DFT results

* LiNbO3-type lithium tantalate, Cl_i: DFT-r2SCAN (remark: the guest may have taken a host atom's site) chlorine Bader net charge at a total defect charge of +3 1.01 e, chlorine Bader net charge at a total defect charge of +2 0.56 e, chlorine Bader net charge at a total defect charge of +1 0.18 e
* the transition state of the gas-phase reaction Si(CH3)2(N(CH3)2)2 + Si(NH2)4 → Si(CH3)2(N(CH3)2)(NHSi(NH2)3) + HN(CH3)2, singlet path; second reactant: a molecular model of an amino group; surface modeled: silicon nitride: ωB97X-D3(BJ) imaginary frequency ν‡ (absolute value) 214 cm-1, net Hirshfeld charge on the first reactant moiety 0.25 e